{"formula": "orthorhombic HfGe₂SiO₈", "sg": "Cmmm", "case": "V_Ge⁰, 24-atom supercell", "xc": "PBEsol", "remark": "doubtful: the moment doesn't fit the electron count, so bands are partly filled on this k-mesh", "net spin magnetization integrated over the cell [μ_B]": 2.532, "largest atomic spin magnetic moment [μ_B]": 0.514}
{"formula": "monoclinic Mg₃Cd₅Se₂Te₆", "sg": "Cm", "case": "Sb_Te (site 6 of 6), substituted fraction x = 1/18", "xc": "r²SCAN", "remark": "doubtful", "net spin magnetization integrated over the cell [μ_B]": 0.410, "largest atomic spin magnetic moment [μ_B]": 0.076}
{"formula": "trigonal TiSi₃C₄", "sg": "P3m1", "case": "V_C⁰ (site 3 of 4), 32-atom supercell", "xc": "PBEsol", "remark": "doubtful", "net spin magnetization integrated over the cell [μ_B]": 0.327, "largest atomic spin magnetic moment [μ_B]": 0.056}
{"formula": "tetragonal Pb₃ZrTi₂O₉", "sg": "P4mm", "case": "V_Pb⁰ (site 3 of 3), 30-atom supercell", "xc": "HSE06", "remark": "doubtful", "net spin magnetization integrated over the cell [μ_B]": 0.000}
{"formula": "hexagonal Sc₅Al₃N₈", "sg": "P6̄m2", "case": "C_N (site 1 of 5), x_C = 12.5%", "xc": "r²SCAN", "net spin magnetization integrated over the cell [μ_B]": 1, "largest atomic spin magnetic moment [μ_B]": 0.356}
{"formula": "β-Mn2V2O7", "sg": "C2/m", "case": "neutral O vacancy (2-fold site), 33-atom cell", "xc": "PBE+U", "net spin magnetization integrated over the cell [μ_B]": 32, "largest atomic spin magnetic moment [μ_B]": 4.540}
{"formula": "monoclinic Sc₄Y₃N₇", "sg": "C2/m", "case": "V_Y⁰ (site 1 of 2), 42-atom supercell", "xc": "PBEsol", "remark": "doubtful: the moment doesn't fit the electron count, so bands are partly filled on this k-mesh", "net spin magnetization integrated over the cell [μ_B]": 1.355, "largest atomic spin magnetic moment [μ_B]": 0.201}
{"formula": "orthorhombic CdZnSnO₄", "sg": "Imma", "case": "Cd_Sn⁰, 28-atom supercell", "xc": "revTPSS", "remark": "doubtful: the moment doesn't fit the electron count, so bands are partly filled on this k-mesh", "net spin magnetization integrated over the cell [μ_B]": 0.807, "largest atomic spin magnetic moment [μ_B]": 0.110}
{"formula": "tetragonal KLiTe", "sg": "P4/nmm", "case": "Co_Li, 25% Co doping, +1.5% biaxial strain in the (001) plane", "xc": "WC", "net spin magnetization integrated over the cell [μ_B]": 2, "largest atomic spin magnetic moment [μ_B]": 1.824}
{"formula": "Li2TaNbO6", "sg": "R3", "case": "Hf substituting for Ta, 1 in 4", "xc": "LAK", "net spin magnetization integrated over the cell [μ_B]": 1, "largest atomic spin magnetic moment [μ_B]": 0.152}
{"formula": "defect chalcopyrite CdGa₂Se₄", "case": "Bi_Cd, substituted fraction x = 1/5", "xc": "r²SCAN", "net spin magnetization integrated over the cell [μ_B]": 0.993, "largest atomic spin magnetic moment [μ_B]": 0.209}
{"formula": "monoclinic H₂NiSO₅", "sg": "C2/c", "case": "S_Ni⁰, 36-atom supercell", "xc": "PBE", "net spin magnetization integrated over the cell [μ_B]": 6, "largest atomic spin magnetic moment [μ_B]": 1.637}
{"formula": "Ge5SiN8", "sg": "Pm", "case": "neutral N vacancy (site 6 of 8), 28-atom cell", "xc": "PBEsol+D3", "remark": "doubtful", "net spin magnetization integrated over the cell [μ_B]": 0.078, "largest atomic spin magnetic moment [μ_B]": 0.008}
{"formula": "orthorhombic InGaPAs", "sg": "Pmm2", "case": "V_As⁰, 32-atom supercell", "xc": "r²SCAN+D3(BJ)-ATM", "net spin magnetization integrated over the cell [μ_B]": 0.994, "largest atomic spin magnetic moment [μ_B]": 0.069}
{"formula": "In3As2Sb", "sg": "I-4m2", "case": "Ge substituting for Sb, 1 in 5", "xc": "HSE06", "net spin magnetization integrated over the cell [μ_B]": 1, "largest atomic spin magnetic moment [μ_B]": 0.076}
{"formula": "MnS", "sg": "R-3m", "case": "Sb substituting for Mn, 1 in 14", "xc": "r²SCAN", "net spin magnetization integrated over the cell [μ_B]": 4, "largest atomic spin magnetic moment [μ_B]": 4.355}
{"formula": "monoclinic SiGeN₂O", "sg": "P2₁", "case": "As_O, x_As = 25%", "xc": "r²SCAN", "net spin magnetization integrated over the cell [μ_B]": 1, "largest atomic spin magnetic moment [μ_B]": 0.399}
{"formula": "trigonal CdHgSSe", "sg": "P3m1", "case": "As_Se, substituted fraction x = 1/9", "xc": "PBE", "remark": "doubtful", "net spin magnetization integrated over the cell [μ_B]": 0.001, "largest atomic spin magnetic moment [μ_B]": 0.000}
{"formula": "Ba2HF3", "sg": "R3m", "case": "O substituting for F (site 3 of 3), 1 in 12", "xc": "vdW-DF2", "net spin magnetization integrated over the cell [μ_B]": 1, "largest atomic spin magnetic moment [μ_B]": 0.552}
{"formula": "Pb2SnI6", "sg": "P-3m1", "case": "neutral Cu interstitial, 36-atom cell", "xc": "r²SCANh", "remark": "doubtful", "net spin magnetization integrated over the cell [μ_B]": 0.499, "largest atomic spin magnetic moment [μ_B]": 0.063}
{"formula": "Mg2CdZn3S6", "sg": "P3m1", "case": "Bi substituting for Mg (site 2 of 2), 1 in 6", "xc": "PBE+D3", "remark": "doubtful", "net spin magnetization integrated over the cell [μ_B]": 0.333, "largest atomic spin magnetic moment [μ_B]": 0.172}
{"formula": "monoclinic Na₂LiN₃O₆", "sg": "Cm", "case": "V_O⁰ (site 1 of 2), 24-atom supercell", "xc": "RPBE", "net spin magnetization integrated over the cell [μ_B]": 2, "largest atomic spin magnetic moment [μ_B]": 1.308}
{"formula": "orthorhombic Cd₂Zn₂Se₃Te", "sg": "Pmm2", "case": "Sb_Se (site 2 of 2), substituted fraction x = 1/12", "xc": "BLYP", "remark": "doubtful", "net spin magnetization integrated over the cell [μ_B]": 0.085, "largest atomic spin magnetic moment [μ_B]": 0.033}
{"formula": "trigonal Cd₃S₂Se", "sg": "P3m1", "case": "As_S (site 2 of 2), substituted fraction x = 1/8", "xc": "r²SCAN", "remark": "doubtful: the moment doesn't fit the electron count, so bands are partly filled on this k-mesh", "net spin magnetization integrated over the cell [μ_B]": 0.782, "largest atomic spin magnetic moment [μ_B]": 0.231}
{"formula": "K2TaNbO6", "sg": "Pm", "case": "neutral O vacancy (site 1 of 5), 30-atom cell", "xc": "PBEsol", "remark": "doubtful: the moment doesn't fit the electron count, so bands are partly filled on this k-mesh", "net spin magnetization integrated over the cell [μ_B]": 0.755, "largest atomic spin magnetic moment [μ_B]": 0.033}
{"formula": "trigonal W₂Mo₂S₅Se₃", "sg": "P3m1", "case": "V_W⁰ (site 1 of 2), 36-atom supercell", "xc": "PBE+D3(BJ)", "remark": "doubtful: the moment doesn't fit the electron count, so bands are partly filled on this k-mesh", "net spin magnetization integrated over the cell [μ_B]": 0.690, "largest atomic spin magnetic moment [μ_B]": 0.079}
{"formula": "trigonal MgZnO₂", "sg": "P3m1", "case": "Mn_Zn (site 1 of 3), substituted fraction x = 1/9", "xc": "PBE", "net spin magnetization integrated over the cell [μ_B]": 5, "largest atomic spin magnetic moment [μ_B]": 4.346}
{"formula": "monoclinic InAlPAs", "sg": "Pm", "case": "V_P⁰ (site 1 of 3), 24-atom supercell", "xc": "mBJ", "remark": "doubtful", "net spin magnetization integrated over the cell [μ_B]": 0.037, "largest atomic spin magnetic moment [μ_B]": 0.003}
{"formula": "B2SbAs", "sg": "R3m", "case": "neutral B vacancy (next to 1 As and 3 Sb), 32-atom cell", "xc": "LDA", "remark": "doubtful", "net spin magnetization integrated over the cell [μ_B]": 0.247, "largest atomic spin magnetic moment [μ_B]": 0.083}
{"formula": "rhombohedral Li₆SbAs", "sg": "R3̄m", "case": "V_Li⁰ (next to 1 As, 4 Li and 3 Sb), 32-atom supercell", "xc": "PBEsol", "remark": "doubtful", "net spin magnetization integrated over the cell [μ_B]": 0.315, "largest atomic spin magnetic moment [μ_B]": 0.024}
{"formula": "triclinic TiVP₄O₁₄", "sg": "P1", "case": "Oᵢ⁰, 40-atom supercell", "xc": "r²SCAN", "net spin magnetization integrated over the cell [μ_B]": 2, "largest atomic spin magnetic moment [μ_B]": 0.812}
{"formula": "monoclinic Mg₃MnO₄", "sg": "C2/m", "case": "V_O⁰ (next to 5 Mg and 1 Mn), 32-atom supercell", "xc": "LDA", "net spin magnetization integrated over the cell [μ_B]": 0.000, "largest atomic spin magnetic moment [μ_B]": 4.705}